DFT results

Calculations on Ge substituting for Ta in M-YTaO4 (C2/c) (1 in 4) with DFT-PBEsol yield a total spin magnetic moment of the cell of 1 μ_B and a largest atomic spin magnetic moment of 0.141 μ_B.